vdW-DF2 run on adsorbed H2Se on bare Ru(0001), coverage 0.99 per nm², reacted: split into Se (on Ru) and 2 × H (on Ru), 2 Se-H bonds opened (remark: the same calculation in r2SCAN+rVV10 missed its lab check; other products may be lower) finished: reactive adsorption energy from the gas (negative if exothermic) = -3.11 eV